First-principles data

Task: estimate the r2SCAN result for IrGe<sub>13</sub>Si<sub>17</sub>P (Pm).
Answer: formation energy 0.00 eV per atom